{"formula": "ZnMgO₂", "sg": "Pmc2₁, #26", "case": "Ge_Mg, chemically ordered alloy", "xc": "r²SCAN", "remark": "this charge state isn't settled", "distance from the Ge atom to its nearest neighbour, O (charge +2) [Å]": 1.79, "displacement of the Ge atom from the lattice site (charge +2) [Å]": 0.03, "distance from the Ge atom to its nearest neighbour, O (charge 0) [Å]": 1.95, "displacement of the Ge atom from the lattice site (charge 0) [Å]": 0.07}